Simulation summary

compound, space group, case, theory, remark, computed band gap [eV], experiment
TeSe2, R-3m, -, rev-vdW-DF2, -, 0.00, -
CdCu2SiSSe3, Cm, uniaxial strain ε = -1.6% along [100], PBE0, -, 2.39, -
NiAl2, Immm, -, HSE06, -, 0.00, -
Al4SbAs3, P21, -, HSE06, -, 0.66, -
SnIn2MgAs4, I-42m, "(001) plane strained biaxially by +1.5%, remaining dimensions unchanged", rMGGAC, "doubtful: the run may have ended in a false, metastable or unconverged electronic or spin state", 1.30, -
Ga4ScLa, P6/mmm, -, HSE06, -, 0.00, -
Ca3PBr3, Pm-3m, on the lattice of Ca3AsBr3, HSE06, -, 2.63, -
LaIBr2, Cmc21, uniaxial strain ε = -1% along [100], HISS, -, 3.94, -
In2GaP3, I-4m2, at 1 GPa, PBEsol0, -, 2.24, -
Ag2Ni, I4/mmm, -, LDA (VWN), -, 0.00, -
GaSc2Y3N6, C2/m, cell parameters taken from Y3Sc2InN6, HSE06, -, 1.53, -
CuAg2C3N3S3, Cm, -, CAM-B3LYP, -, 6.04, -
ZnCu2SiSTe3, Cm, -, HISS, -, 1.56, -
GeBi2Se4, R-3m, -, RS-DDH, -, 0.67, -
beryllium telluride (BeTe), P42/mnm, -, DSH, -, 2.98, BeTe (F-43m): band gap 2.8 eV
wurtzite boron nitride, -, "(11-20) plane strained biaxially by +1%, remaining dimensions unchanged", LDA, -, 4.96, "unstrained BN (hexagonal, P63/mmc): band gap 6.5 eV (approximate value)"
InZn3LaBa, P3m1, -, HSE12, -, 0.00, -
ZnCa3O4, Cmmm, -, LDA, -, 3.34, -
ScKC2O6, R-3, -, vdW-DF2, -, 3.59, -
selenium oxydifluoride (SeOF2), Pca21, at a pressure of 2 GPa, HSE06+D3(BJ), -, 5.29, -
LaRh2Pt3, Cmmm, -, LDA, -, 0.00, -
AlNiCoNb, F-43m, at a pressure of 6 GPa, HSE06, -, 0.00, -
SnGe2Pb2, Imm2, -, HSE06, -, 0.00, -
Fe4Si3Ge, Im-3m, -, HSE06, -, 0.00, -
GaMn2Ge, Fm-3m, -, LDA, -, 0.00, -
Ir2TaZr, Pm, -, LDA, -, 0.00, -
YZn2Ge, P4/mmm, +2.4% biaxial strain in the (001) plane, HSE06, -, 0.00, -
Al3Ru2, I4/mmm, +3.38% shear deformation between [100] and [001], r²SCAN+rVV10, -, 0.00, -
yttrium monoaluminate (YAlO3), R3c, cell parameters taken from BiAlO3, DD-RSH-CAM, -, 8.24, -
Al5P4As, I-4, at a pressure of 0.5 GPa, PBEsol, -, 1.40, -
OsTaLiGe, F-43m, -, HSE06, -, 1.22, -
GaRbH4, F-43m, "(111) plane strained biaxially by +1%, remaining dimensions unchanged", PBE0, -, 6.64, -